DFT results

With r²SCAN+rVV10, we obtain for Na4OBr2 [I4/mmm] a net spin moment of 0.00 Bohr magnetons per atom.